First-principles data

gaseous NbEtCl4, name: tetrachloro(ethyl)niobium | ωB97M-V//ωB97X-D3(BJ) | Nb 4d character of the excess-electron orbital in the relaxed anion 72 % | Cl 3p character of the excess-electron orbital in the relaxed anion 21 % | contribution from outside the free atoms' occupied shells to the extra electron's orbital in the optimised anion 6 % | RMS orbital radius of the additional electron in the relaxed negative ion 1.6 Å